Computed values

* KSn3SbTe5 [R-3m, No. 166]: r2SCAN+rVV10 average volume per atom 33 Å3/atom
* double perovskite barium zinc tungstate: PBEsol, fully quasi-harmonic fully quasi-harmonic average linear thermal expansivity at 300 K using the PBEsol functional 12.7 ppm/K
* HfOsSi [F-43m, No. 216]: r²SCAN average volume per atom 18 Å3/atom
* PdTiTe2 [P3m1]: r2SCAN+rVV10 mass density 6.56 g/cm^3, atomization energy per atom 4.28 eV atom⁻¹
* BiAsO4 (bismuth arsenate) [I41/amd, No. 141]: DD-r2SCANH with spin-orbit coupling DD-r²SCANH direct–fundamental gap difference E_g,dir − E_g 0.05 eV